Simulation summary

Task: estimate the PBE result for ordered Ba0.5Sr0.5NbO3 in #225.
Answer: formation enthalpy -2.87 eV atom⁻¹